Calculated properties

[HSE06+D3(BJ)] HfPtSSe3 [P3m1], at 1.5 GPa: calculated smallest direct gap = 1.547 eV
[LDA] orthorhombic ordered Cd0.25Hg0.75Te [Pmm2, orthorhombic] (remark: doubtful: it includes the strain energy of another functional's geometry): formation energy = -0.15 eV per atom